First-principles data

compound & case & method & total net spin on arsenic atoms [electrons] & total net spin on gallium atoms [electrons] & total net spin on tellurium atoms [electrons] \\
\hline
gallium arsenide & antisite gallium on the arsenic sublattice neighboring tellurium at the arsenic position, net charge 0, electron spin 1/2, roughly Cs local symmetry & DD-PBE0 on HSE06 geometries & 0.37 & 0.59 & 0.04 \\